First-principles data

r²SCAN+rVV10 predicts that monoclinic TiY4F16 (space group P2_1) has a shear modulus of elasticity of 27 GPa and an elastic modulus of 68 GPa. r²SCAN+rVV10 predicts that NbS4 (space group P-1) has a calculated lowest direct bandgap of 0.92 eV. r²SCAN+rVV10, at 300 K with vibrations gives trigonal KAsTeO6 (space group P312) a r2SCAN volume at 300 K including vibrational effects of 14.57 Å³ per atom. r²SCAN+rVV10 predicts that CoAlCrBSe6 (space group P3) (remark: the magnetic order is undecided) has a maximum local moment m_max of 3.16 μ_B, a saturation magnetic polarisation Js of 0.17 T, a magnitude of the spin polarization at the Fermi level of 32 % and an energy change from FM to the most stable non-FM ordering of 0.0 meV per magnetic atom. r²SCAN+rVV10 predicts that triclinic Sb4B19O2N17Br5F (space group P1) has a net spin moment of 0.00 Bohr magnetons per atom. r²SCAN+rVV10 gives orthorhombic HfGaAuS4 (space group Imma) a ΔHf of -0.85 eV per atom. r²SCAN+rVV10 gives monoclinic Fe(SCN)2 (iron(II) thiocyanate) (space group C2/m) a shear modulus of elasticity of 13 GPa and an elastic modulus of 34 GPa. r2SCAN meta-GGA gives a tetragonal Al2GaNi4(110) slab (space group I4/mmm) (no spin) a work function of 4.88 eV.